Computed values

When Nb8Al (I4/mmm, tetragonal) is calculated with WC, the density of states within about 0.2 eV of the Fermi level is 1.063 states/eV per atom. When InGa2 (I4/mmm, tetragonal) ((001) in-plane biaxial strain of +1%) is calculated with r²SCAN, the density of states within about 0.2 eV of the Fermi level is 0.401 states/eV per atom and the mean Fermi velocity is 13.97 10⁵ m/s. When Hf3VMoC5 (Cm) is calculated with HSE, the density of states within about 0.2 eV of the Fermi level is 0.226 states/eV per atom. We ran GAM on MoPt4Ni3 (I4/mmm, tetragonal) (external pressure of 1.5 GPa) and found that its density of states within about 0.2 eV of the Fermi level is 1.352 states/eV per atom. When Fe5Pb (P-3m1) (no spin) is calculated with WC, the density of states within about 0.2 eV of the Fermi level is 1.906 states/eV per atom. When RuCuAl3 (I4mm, tetragonal) (+6.75% shear, axes [110] and [001]) is calculated with DFT-LDA, the density of states within about 0.2 eV of the Fermi level is 0.258 states/eV per atom, the energy relative to the unstrained cell is 22.27 meV/atom and the shear stress is 8.142 GPa. When SrPd2SnP (I4mm, tetragonal) ((001) in-plane biaxial strain of +2.4%) is calculated with vdW-DF3-opt1, the density of states within about 0.2 eV of the Fermi level is 0.424 states/eV per atom. We ran AM05 on BaNi3 (R-3m, rhombohedral) ((0001) in-plane biaxial strain of -1.5%) and found that its density of states within about 0.2 eV of the Fermi level is 0.960 states/eV per atom and its mean Fermi velocity is 2.661 10⁵ m/s. When Sr2Pt6Sn (C2/m) is calculated with HSE, the density of states within about 0.2 eV of the Fermi level is 0.283 states/eV per atom. We ran r²SCAN on Pb3Ge2Sn (I-4m2, tetragonal) (ε_biax = -2.25% in the (001) plane, all other strains zero) and found that its density of states within about 0.2 eV of the Fermi level is 0.206 states/eV per atom, its energy relative to the unstrained cell is 10.92 meV/atom and its mean in-plane stress, positive in tension is -2.240 GPa. We ran HSE on MgTaCo2 (Fm-3m) and found that its density of states within about 0.2 eV of the Fermi level is 0.448 states/eV per atom, its spin polarisation near the Fermi level is 8.14 % and its largest spin moment on one atom is 1.275 μB. We ran vdW-DF3-opt2 on HfZrPt2Pd4 (P4/mmm, tetragonal) ((110) in-plane biaxial strain of -1.6%) (remark: doubtful: the average over energy may be far from the value at the Fermi level itself, and can even change the other way) and found that its density of states within about 0.2 eV of the Fermi level is 0.280 states/eV per atom.